DFT results

Si, Ni_{Si}, charge -1, spin 1/2, about Cs symmetry, nucleus: Si with 1 Ni at 2.27 Å and 3 Si at 2.35 to 2.39 Å, 2.27 Å from the atom with the most spin, mean of 2 alike by HSE (remark: not the lowest state that a search found; the ground state is unsure; the isotropic part lacks core polarization) → isotropic ²⁹Si hyperfine parameter A_iso -105 MHz, silicon-29 dipolar hyperfine coupling constant (A∥ − A_iso)/2 -8.34 MHz
zero-bias junction of w-Al0.67Sc0.33N(0001) with Ti-terminated TiN(111) on both sides, 8 cation planes thick, ordered alloy with zigzag chains of the rarer cation, rock-salt TiN strained to fit the film, single domain, with 1/3 N added for each outermost cation at its top interface, polarized away from the top interface by TASK on r2SCAN+rVV10 geometries (remark: not checked against measurements; the electrode is strained by up to 5.6%; an interface reacted; carriers spilled into the film in r2SCAN+rVV10, so barriers and fields reflect a pinned band edge, not the interface) → normal component of the electric field within the film (negative if directed against the polarisation) 13.5 MV/cm
clean α-Al2O3(0001) surface, I atom (in I3Si; bonded to Si, and to Al of the surface; one of 2 alike) of reacted SiI4 (split into I3Si (on Al and O) and I (on Al)), at a coverage of 0.73/nm² by r2SCAN ΔSCF on r2SCAN+rVV10 geometries (remark: its lab check passed, but had no case like this; other products may be lower) → iodine 3d5/2 ionisation energy referred to the adsorbate-free surface's vacuum level after calibration against a single measured line 625.98 eV
beta-Si3N4 (space group P63/m), As on Si's site, charge -1, As relaxed off the site, like an interstitial beside a vacancy, no free-carrier scattering, averaged over directions by r2SCAN + T-matrix and Boltzmann transport (remark: this method missed its lab check on dopants that give free carriers; the defect's scattering is probably a little low; may not be converged in the phonon mesh; this method makes the pure crystal's conductivity far too high) → lattice contribution to the thermal conductivity at room temperature with 1 × 10¹⁷ defects per cm³ 204 W/m-K, phononic thermal conductivity at room temperature with 1 × 10¹⁸ defects per cubic centimeter 199 W/m-K, phonon thermal conductivity at room temperature and a defect density of 1 × 10¹⁹ cm⁻³ 163 W/m-K, κ_latt(300 K) at a defect concentration of 1×10²⁰ cm⁻³ 82.3 W/m-K, phonon thermal conductivity at room temperature and a defect density of 1 × 10²¹ cm⁻³ 31.2 W/m-K